First-principles data

harmonic transition-state theory on rev-vdW-DF2 gives the reaction Ru(C6H6)(chd)* → Ru(cyclo[CH2CHCHCHCHCH])(C6H6)* + H* on Ru(10-15) precovered with 5.9 CO per nm² (1.69 nm² cell, chd: 1,3-cyclohexadiene) (remark: this method missed its lab check on clean surfaces' barriers; an adsorbate's ring lies on the surface, and has nearly left its metal; may be too fast, as any rise to the separated fragments isn't counted) a log10 of the forward rate constant in s⁻¹ (200 °C) of 8.4, a log10 of the forward rate constant in s⁻¹ (300 °C) of 9.2 and a log10 of the forward rate constant in s⁻¹ (400 °C) of 9.7.

DFT-r2SCAN gives V_O with added F near the a-Al$_{2}$O$_{3}$/a-SiO$_{2}$ interface (depth in a-Al$_{2}$O$_{3}$ = 2.6 Å, relative to interface 1) (remark: one site in one model; the glass itself may hold the carrier; includes a wider rearrangement of the stack; the same calculation in HSE06 missed its lab check) a transition level above valence band of amorphous Al2O3 (+1/-1) of 3.79 eV.

r²SCAN on HSE06 geometries predicts that the O–Ti complex (ON–TiAl) in aluminum nitride (AlN) (charge -1, spin 3/2, about C1 symmetry, nucleus: Ti with 3 N at 2.06 to 2.21 Å and 1 O at 2.16 Å, part of the defect and with the most spin) has a net spin on the atom (in its Voronoi cell) of 1.870 electrons.

ωB97M-V/C-PCM//B3LYP-D4 gives the Si–Si cleavage step in silicon wet etching by aqueous OH⁻ with N(CH$_{3}$)$_{4}$⁺ (cluster model SiH$_{2}$F-SiH$_{3}$) (1 M pre-complexed etchant, +3 explicit H2O, associative route) (remark: this method missed its lab check; rough, as its top isn't a saddle) a Gibbs energy barrier at 25 °C (largest rise from the reactants or any minimum reached first) of 31.7 kJ/mol and a log10 of the Eyring rate per bond in s⁻¹ (25 °C, 1 mol/L of preassociated etchant) of 7.2.

DFT-r2SCAN gives an In atom (bonded to 5 O; to 6 O without the defect; 2.13 Å from the defect) at an O vacancy (charge 0; the missing O was bonded to 3 In and 1 Zn; nearest metals In at 1.7 Å, Zn at 1.8 Å, In at 2.1 Å, In at 2.6 Å and Zn at 3.5 Å) in amorphous indium gallium zinc oxide with an atomic ratio of In:Ga:Zn = 2:1:2 (remark: not checked against measurements; a learned potential made the glass; with the core hole its sign may differ) an initial-state In 1s binding-energy shift (relative to its element's mean in the defect-free film) of 0.03 eV and an initial-state In 1s binding-energy shift (relative to the same atom without the defect) of 0.34 eV.

HSE06 on r²SCAN+rVV10 geometries predicts that a bilayer of GaSe-type GaInSe2 (Se-Ga-In-Se from the bottom) on ZrSe2 in AbC AbbA stacking (atomic planes listed from the bottom, A/B/C for anions, layers strained to share one in-plane unit cell) (remark: not checked against measurements) has a theoretical band gap of 1.20 eV.

ωB97M-V/SMD//B3LYP-D4 gives the third transition state in the aqueous cleavage of the Si-Si bond of Si(SiH3)(OH)2-SiH3 (a cluster model of silicon) by F⁻ (no further explicit waters, etchant at 1 mol/L, associative path; at this point: H transfer) an intrinsic atomic orbital charge on the central Si of 1.59 e and an intrinsic atomic orbital charge on the leaving Si of -0.08 e.

HSE06//r²SCAN+rVV10 predicts that initially bare a-Al$_{2}$O$_{3}$ after replacement of 2.7 O/nm² with Br (2 Br per O replaced) (1.11 nm^2 surface supercell) (remark: a rebuilt layer, which a real surface needn't reach; one patch of a glass that a learned potential made) has a shift of the vacuum level from the unmodified surface (against the potential deep in the slab) of 0.67 eV.

r²SCAN+rVV10 gives a lone Ni adatom at a square-microfaceted A step on Ti(0001) (remark: this method missed its lab check on metal adatoms) an adsorption energy at the step's foot, from the free atom (negative if bound) of -5.367 eV.

DFT-HSE06 gives the Ge–vacancy complex (GeSi–VO) in alpha-quartz SiO$_{2}$ (P3$_{2}$21) (total magnetic moment 0 μB for q = +2 and 1 μB for q = +1) (remark: one charge is never the lowest (negative U); an unsure charge correction) a mass-weighted displacement ΔQ between the charge states (+2/+1) of 6.73 amu^½ Å and a largest displacement of an atom between the charge states (+2/+1) of 0.74 Å.

RPBE//rev-vdW-DF2 predicts that the reaction SiH3N(CH3)2* → SiH2N(CH3)2* + H* on Ni/Si-terminated NiSi(111) precovered with 1.9 Me-amd per nm² (1.54 nm² cell, Me-amd: N,N'-dimethylacetamidinate) (remark: the layer rearranges into a higher form than its reference, and a lower one may exist; the search may have missed a lower arrangement of the layer; it binds differently on the clean surface; the clean surface's cell may differ in width; the clean surface's value is doubtful) has an energy of the transition state less that on the clean surface, both relative to the gas of 0.72 eV.

r²SCAN+rVV10//rev-vdW-DF2 gives the reaction AlI2* + NiCl2* → AlClI2* + NiCl* on Al-terminated Ni2Al3(10-11) (remark: this method puts whole depositions too far uphill) a reaction energy (each species adsorbed separately) of -0.32 eV.

one-shot HSE06 on r²SCAN+rVV10 orbitals and geometries predicts that an unsupported 6-cation-layer Hf$_{0.5}$Zr$_{0.5}$O$_{2}$ (010) slab cleaved from the antipolar Pbca phase ((hkl) in the 10.0 × 5.2 × 5.1 Å cell setting, Hf/Zr ordered in alternate planes, in-plane ε$_{xx}$ = ε$_{yy}$ = +3%, no adsorbates) (remark: not checked against measurements; it may have no barrier to the lower form; only metastable; the k-mesh can miss a band edge) has an electron affinity (face with the higher vacuum level) of 3.57 eV.

DFT-PBEsol gives the B interstitial in the (211) twin boundary of MoSi$_{2}$ with the C11b structure (1 solute atom per 0.85 nm²) (remark: not checked against measurements) a segregation energy from an interstitial site in bulk MoSi2 (negative if bound) (most stable site) of -1.04 eV.

DFT-PBEsol gives ruthenium atoms randomly occupying tungsten lattice sites in W (Im-3m) (concentration of 3.0 per 100 host sites) a density of states at the Fermi level of 0.58 states/(eV atom).

DFT-r2SCAN predicts that Mg on the Si site at the (113) twin boundary in C54 TiSi$_{2}$ (minimum-energy site, area per solute 0.72 nm², a < b < c convention) has a shortest Mg-Si distance from the solute of 2.77 Å, a shortest Mg-Ti distance from the solute of 2.87 Å, a Bader charge of the Mg solute of 1.56 e and a Voronoi volume of the Mg solute of 16.6 Å³.